Calculated properties

| Crystal | Symmetry | Method | Calculated band gap [eV] |
|---|---|---|---|
| rhombohedral ordered Ga₀.₅Al₁.₅Se₃ | #148 | DFT (r2SCAN) | 0.6 |